Computed values

Calculations on NaCl-type CaSe (+0.75% uniaxial strain along [001]) with GLLB-SC yield an orientationally averaged effective hole mass (harmonic average) of 0.478 m_e.